First-principles data

MoTe<sub>4</sub>I (space group P-1) by rev-vdW-DF2 → formation energy per atom -0.17 eV per atom
NaBO<sub>2</sub> (space group P2<sub>1</sub>/c) by r²SCAN → formation energy per atom -2.40 eV per atom [measured: Na2B2O4 (R-3c): formation enthalpy -471.8 kcal/mol (298 K)]
Rb2LiH2(BH4) (space group P-4m2) by r²SCAN → formation energy per atom -0.35 eV per atom
CsAgTe (space group Pmma) by r2SCAN+rVV10 → formation energy per atom -0.73 eV per atom
SnPb<sub>2</sub>F<sub>6</sub> (space group I4/mmm) by r2SCAN+rVV10 → formation energy per atom -2.48 eV per atom
AgScCr<sub>2</sub>O<sub>8</sub>·2H<sub>2</sub>O (space group P-1) by r2SCAN+rVV10 → formation energy per atom -1.74 eV per atom
AgMg<sub>2</sub>Ca (space group Pnma) by r²SCAN → formation energy per atom -0.21 eV per atom
BiPbO<sub>2</sub>Br (space group I4mm) by r²SCAN → formation energy per atom -1.33 eV per atom
PdFeAs<sub>4</sub> (space group Fdd2) by r2SCAN+rVV10 → formation energy per atom -0.24 eV per atom
S<sub>2</sub>I<sub>2</sub> (space group C2) by r²SCAN → formation energy per atom 0.08 eV per atom
ZnAgYAsP (space group P3m1) by r²SCAN → formation energy per atom -0.79 eV per atom
ZrHf (space group P4/mmm) by r²SCAN → formation energy per atom 0.08 eV per atom